1. Pd<sub>2</sub>Ni<sub>3</sub> (space group No. 166), (10-11)-oriented surface, 9.0 Å film: EAM (force field) surface energy 1.69 J m⁻²
2. HfZrRuRh (space group No. 216), (110)-oriented surface, 6.9 Å film: r²SCAN+rVV10+SOC (remark: doubtful: it includes the strain energy of another functional's geometry) surface energy 2.17 J m⁻²